First-principles data

- low-density a-InGaZnO4 model with ρ = 5.53 g·cm⁻³, Zn atom (neighbours O at 1.93, 1.95 and 1.95 Å; nearest metal Ga at 2.70 Å; 2.26 Å from the defect) at an O vacancy (charge +1; the missing O was bonded to 2 Ga and 3 Zn; nearest metals Ga at 1.6 Å, Zn at 2.3 Å, Zn at 2.4 Å, Ga at 2.4 Å and Zn at 2.4 Å): HSE06 on r²SCAN geometries (remark: a learned potential made the glass; this form is never the stable one in HSE06) s-orbital spin population in the atom's PAW sphere 0.002 electrons, atomic p spin population (PAW sphere) 0.006 electrons, d-orbital spin population in the atom's PAW sphere 0.013 electrons
- one added water molecule (whole or as two hydroxyls) in amorphous Ga-Zn oxide (Ga:Zn = 1:5), at a site beside a void where it rests at charge 0 as two hydroxyls, with O bonded to Zn at 2.02 Å, Zn at 2.03 Å, Zn at 2.22 Å, and O bonded to Zn at 1.99 Å, Zn at 2.03 Å, Zn at 2.08 Å, Fermi level at the conduction band minimum, against water vapour: DFT (r2SCAN) (remark: a learned potential made the glass; not checked against measurements, and a related check on crystals missed; without dispersion; one site in one model; includes a lasting rearrangement of the glass) formation energy at charge 0 -1.60 eV
- silicon-I, point defect C_i, charge 0, C2v symmetry, local vibrational mode: the highest of 2: PBEsol at r²SCAN's lattice harmonic frequency calculated in the 64-atom host supercell with one k-point 957 cm⁻¹
- amorphous In-Ga-Zn oxide (In:Ga:Zn = 1:1:2), 18 In atoms, defect-free, quenched sample 5: DFT (r2SCAN) (remark: such values missed their lab check, which had only other elements; a learned potential made the glass) mean absolute ¹¹⁵In quadrupolar coupling constant C_Q over all sites 224 MHz, ⟨abs(C_Q)⟩ of ¹¹⁵In over the 11 sites with 5 In–O bonds each 236 MHz, ⟨abs(C_Q)⟩ of ¹¹⁵In over the 6 sites with 6 In–O bonds each 220 MHz
- cubic Ir (iridium) (Fm-3m, No. 225), bound vacancy–oxygen pair, exposed to O2 gas at 1 bar, equilibrium vacancy population, compound formation suppressed: RPBE on rescaled r²SCAN geometries (remark: not checked against measurements) log₁₀ ceq (dissolved O atoms per host atom, T = 100 °C) -32.4, log₁₀ ceq (dissolved O atoms per host atom, T = 400 °C) -19.7, log₁₀ ceq (dissolved O atoms per host atom, T = 800 °C) -13.8
- single Sb_Si defect 0.4 Å beneath the Si-terminated NbSi2(10-12) surface: RPBE on rescaled rev-vdW-DF2 geometries (remark: the same calculation in rev-vdW-DF2 missed its lab check on pure metals) ΔE for host + SbH3(g) → host with Sb in place of one Si + 3/2 H2(g) + Si(s) -1.66 eV, seg. energy (ref. like site at depth 4.1 Å, negative favors this site) -2.10 eV
- SiMe3(NHSiMe3) adsorbed on bare Ge(100), with buckled dimers (p(2×2)), coverage 0.78 per nm², intact: r²SCAN+rVV10 slab deformation energy 0.34 eV, energy cost of distorting the adsorbate from its free geometry to its adsorbed geometry 0.57 eV, interaction energy (E_int) of the distorted fragments, adsorbate and surface -1.74 eV, ΔEc,nl on adsorption (nonlocal dispersion term) -0.60 eV
- TiN(111), with a full layer of F in the places of the next N, aniline adsorbed, 0.93 nm² cell: r²SCAN+rVV10 nearest-neighbor distance from the molecule's H to surface F 2.61 Å, q_Bader of the adsorbed molecule 0.06 e